LDA run on Hf-doped SrTiO3 perovskite (1 Hf replacing Ti per 4 f.u.), single-domain (001) thin film, +2% in-plane biaxial strain, P1 structure, pseudocubic notation with a ≤ b, 0 K, strain held fixed (remark: the same calculation in r2SCAN+rVV10 missed its lab check; for one orientation of the dopants; seems to include a switch that may be irreversible; the cell is polar, so this may be a frozen ferroelectric's response; r2SCAN+rVV10 missed a lab check of how strain shifts anatase's soft mode; omits the quantum motion that keeps real SrTiO3 non-polar) finished: through-thickness polarization induced by a 1 MV/cm field (polarity with the stronger response) = 19.09 μC cm⁻², energy-storage density W at 1 MV/cm normal to the film in the softer sense = 3.61 J/cm³
GGA-PBEsol run on TiO2 (rutile), (101) film at +2% biaxial strain, space group P1, the ideal rutile cell's axes, single domain at 0 K and fixed strain (remark: the same calculation in r2SCAN+rVV10 missed its lab check; seems to include a switch that may be irreversible; r2SCAN+rVV10 missed a lab check of how strain shifts anatase's soft mode; undoped rutile TiO2 comes out much too soft) finished: through-thickness polarization induced by a 1 MV/cm field (polarity with the stronger response) = 37.73 μC cm⁻², energy-storage density W at 1 MV/cm normal to the film in the softer sense = 14.53 J/cm³
LDA run on Al-doped rutile TiO2 with 2 Al replacing Ti and 1 O vacancy per 16 formula units, most stable configuration found, (100)-oriented film coherently strained on RuO2, P1 symmetry, axes of the ideal rutile cell, monodomain, 0 K, fixed strain (remark: the same calculation in r2SCAN+rVV10 missed its lab check; the rutile cell can't hold a distortion that may lower it; the cell is polar, so this may be a frozen ferroelectric's response; r2SCAN+rVV10 missed a lab check of how strain shifts anatase's soft mode; undoped rutile TiO2 comes out much too soft) finished: through-thickness polarization induced by a 1 MV/cm field (polarity with the stronger response) = 6.20 μC cm⁻², energy-storage density W at 1 MV/cm normal to the film in the softer sense = 3.08 J/cm³
GGA-PBEsol run on perovskite SrTiO3 with 4 Ca for Sr in 8 formula units, one quasi-random cell, (111) film at 0% biaxial strain, space group P1, pseudocubic axes a ≤ b ≤ c, single domain at 0 K and fixed strain (remark: the same calculation in r2SCAN+rVV10 missed its lab check; the perovskite cell's tilts and polarity may come from its cation order; seems to include a switch that may be irreversible; the cell is polar, so this may be a frozen ferroelectric's response; r2SCAN+rVV10 missed a lab check of how strain shifts anatase's soft mode; omits the quantum motion that keeps real SrTiO3 non-polar) finished: through-thickness polarization induced by a 1 MV/cm field (polarity with the stronger response) = 19.96 μC cm⁻², energy-storage density W at 1 MV/cm normal to the film in the softer sense = 6.34 J/cm³